First-principles data

Within HSE06 on r2SCAN geometries, a recoiling Te atom in Sb2Te3 (tetradymite structure, bonded to 3 Sb, 140-atom cell at 0 K, at r2SCAN+rVV10's lattice, kicked along [0.09 0.91 -1 0.08], 16° from pointing at a bonded neighbour, on a line that passes 0.8 Å from the Sb atom 2.9 Å ahead, one trajectory after a recoil of 17.2 eV) (remark: not checked against measurements) is found to have a maximum potential energy along the trajectory relative to the perfect crystal of 10.08 eV.